Simulation summary

rutile TiO2 (space group P4_2/mnm), Ru_{Ti} defect, charge +1, spin 3/2, about D2h symmetry | r2SCAN on HSE06 geometries | net unpaired spin on all oxygen atoms combined 0.96 electrons | net unpaired spin on all ruthenium atoms combined 1.96 electrons | net unpaired spin on all titanium atoms combined 0.08 electrons
wurtzite ZnO (space group P63mc), S on O's site, charge +1, spin 1/2, about C1 symmetry | DD-PBE0 on HSE06 geometries (remark: this charge is never the stable one; not fully relaxed; probably depends on the cell's size; sensitive to the k-mesh) | net unpaired spin on all oxygen atoms combined 0.61 electrons | net unpaired spin on all sulfur atoms combined 0.28 electrons | net unpaired spin on all zinc atoms combined 0.12 electrons